Ga1 Rh1 Sc1 (space group Pnma, #62) by PBEsol → density of states within about 0.4 eV of the Fermi energy 0.640 states/eV per atom, polycrystalline shear modulus in the Voigt-Reuss-Hill approximation 33.66 GPa, VRH Young's modulus 93.07 GPa, ν_VRH 0.383, longitudinal wave speed cL in a polycrystal 4.939 km s⁻¹, isotropic aggregate VS 2.154 km s⁻¹
Li2SrGeSe4 (space group I-42m) by AM05 → conduction-band effective mass 0.39 m_e
Nb1 Pt2 W1 (space group Cmmm, #65) by PBEsol → ΔEf -0.45 eV per atom
C2 Hg1 N2 Se2 (space group P2_1/c, #14) by HSEsol → calculated band-gap energy 3.25 eV
EuZnSbF (space group P4/nmm), +1.5% shear strain between [001] and [100] by PBEsol+SOC → density of states within about 0.2 eV of the Fermi energy 1.260 states/eV per atom, largest atomic spin magnetic moment 6.576 Bohr magnetons, largest orbital moment magnitude on any atom 0.205 Bohr magnetons
C16H22Br6F2As2Sn (space group P-1) by DD-PBE0 → calculated smallest direct gap 3.656 eV
Zn7HgSe7Te (space group P3m1) by PET-OMat-S (machine-learned potential) → volume 25.2 Å³/atom
Hf1 In1 Rh1 Ru1 (space group P-43m, #215) by LDA → calculated band-gap energy 0.00 eV
Co3Sn2AgIn2 (space group R3m) by PET-OMat-S (machine-learned potential) → volume 17.5 Å³/atom
Cd1 Ga2 (space group I4/mmm, #139) by PBEsol → density of states within about 0.2 eV of the Fermi energy 0.370 states/eV per atom, average Fermi velocity 12.60 10⁵ m/s
Hf1 In1 N4 Ti2 (space group P2/m, #10), [001]–[010] shear strain: +2.25% by LDA → calculated band-gap energy 0.00 eV
Au3 Nb4 (space group P6/mmm, #191) by r2SCAN → volume 17.8 Å³/atom
Co3 Cu1 Sn4 (space group P3m1, #156) by HSE06 (remark: doubtful: it includes the strain energy of another functional's geometry) → ΔEf 0.26 eV per atom
C1 O1 Sc1 Y1 (space group P6_3mc, #186), cell parameters taken from YAlCO by PBEsol → calculated smallest direct gap 1.563 eV
Al2 La1 Si1 Zn1 (space group I4mm, #107) by PET-OMAD-S (machine-learned potential) → volume 18.7 Å³/atom
Ca6 I6 O2 S1 (space group P-31m, #162) by rVV10 → ΔEf -2.16 eV per atom
Co1 Rh1 Sc1 Si2 (space group C2, #5) by BEEF-vdW → calculated band-gap energy 0.00 eV
CoPSe (space group P213) by HSE06 → ΔEf -0.47 eV per atom
Ta3Pd2 (space group I4/mmm), +3% biaxial strain in the (100) plane by PET-OMAD-S (machine-learned potential) → E_strained − E_unstrained 14.37 meV per atom, avg. in-plane stress (+ = tension) 4.827 GPa
Mn3 Pd1 Sn4 Y2 (space group P-4m2, #115) by PET-OMat-S (machine-learned potential) → elastic stiffness c44 13.98 GPa, ν_VRH 0.394, longitudinal wave speed cL in a polycrystal 3.405 km s⁻¹, isotropic aggregate VS 1.426 km s⁻¹, θD from elastic constants 171.4 K
Ag1 Au2 Ba4 Bi1 (space group R3m, #160), ordered, space group R3m, 50% unlike pairs by r2SCAN → calculated band-gap energy 0.00 eV
N4 Nb1 Ti1 V2 (space group P4/mmm, #123), (110) biaxial strain, ε = -2% by r2SCAN → perpendicular strain ε⊥ along the (110) normal 1.019 %
Mo2GaC (space group R-3m) by PET-MAD-S 1.6 (machine-learned potential) → elastic stiffness c44 26.76 GPa, ν_VRH 0.385, longitudinal wave speed cL in a polycrystal 5.061 km s⁻¹, isotropic aggregate VS 2.189 km s⁻¹, θD from elastic constants 310.6 K
Ba1 Ge1 Ir1 (space group P4/nmm, #129) by r2SCAN → volume 29.5 Å³/atom
ordered Ba0.25Sr0.75PtTe (space group C2/m, #12), +1% [010] uniaxial strain by PBEsol → calculated band-gap energy 0.00 eV
Al2GeO2 (space group I4/mmm) by MACE-MPA-0 (machine-learned potential) → lowest optical phonon frequency at Γ (imaginary shown as negative) -98.39 cm⁻¹
Cd1 Cs2 Pb1 (space group Cmcm, #63) by HSE06 → calculated smallest direct gap 0.610 eV
F5 O2 Pd1 (space group P1, #1), -1.2% [001] uniaxial strain by r²SCAN+D3(BJ) → density of states within about 0.2 eV of the Fermi energy 0.660 states/eV per atom, E_strained − E_unstrained 0.193 meV per atom, uniaxial normal stress (compression negative) -0.397 GPa
Fe2 Mn3 Ni2 (space group Imm2, #44) by MACE-MPA-0 (machine-learned potential) → ΔEf 0.02 eV per atom
Au1 C2 Ge1 Mo4 (space group P-6m2, #187) by PBEsol → volume 13.4 Å³/atom
Rb2TaBr6 (space group Fm-3m) by PBEsol → ΔEf -1.45 eV per atom
F1 I2 La1 (space group P6_3/mmc, #194) by HSE06+D3 → volume 31.9 Å³/atom